First-principles data

With r²SCAN+SOC, we obtain for a neutral cadmium monovacancy (VCd) (next to 1 Se and 3 Te) in ordered Mg₀.₂₅Cd₀.₇₅Se₀.₂₅Te₀.₇₅ (space group P3m1) (simulation box of 32 atoms) a calculated largest energy gap near the Fermi level of 0.905 eV and a calculated electronic gap between occupied and empty levels of 0.000 eV.